DFT results

compound & symmetry & case & measured & functional & result \\
\hline
hexagonal Pd$_{2}$Ge & - & - & - & PBE & electronic density of states near the Fermi level (within about 0.4 eV) 0.222 states/eV per atom \\
La1 Pb2 Sn1 & P4/mmm & - & - & rev-vdW-DF2 & calculated band-gap energy 0.00 eV \\
GaAlNAs & P3m1 & (11-20) surface, 3.6 Å film & - & PBE & ionization potential 5.32 eV \\
B1 InP & - & (001) face, film thickness 13.7 Å & InP (F-43m): surface energy = 0.86 J/m² ((110) face, fracture surface energy) & MACE-MPA-0 (machine-learned potential) & surface energy γ 0.26 J/m^2 \\
Ba1 C1 O3 & Pnma & (001) face, film thickness 4.4 Å & - & LDA & surface energy γ 0.62 J/m^2 \\
K6Cl5Br & P2/m & - & - & HSE06 & calculated band-gap energy 5.94 eV \\
Ge1 Hf1 Si3 Ti1 & - & (100)-oriented slab, ~9 Å thick, indexed on the ordered crystal's axes, outermost Ge replaced by Pd & - & LDA & electronic density of states near the Fermi level (within about 0.2 eV) 0.568 states/eV per atom \\
ordered Mg$_{0.8}$Zn$_{0.2}$O & C2/m & (100) face, film thickness 4.3 Å & - & PBEsol & ionization potential 4.39 eV \\